* YHfCu2 (P4/mmm): r2SCAN meta-GGA bulk modulus 101 GPa
* Ca5Pt2 (C2/c, No. 15): r2SCAN meta-GGA bulk modulus 38 GPa